DFT results

DFT-HSE06 predicts that Y substituting for Hf (12-fold site) in Hf5Te4 (space group I4/m) (10% Y) has a density of electronic states g(E) within roughly 0.4 eV on either side of the Fermi level of 0.469 states/eV per atom.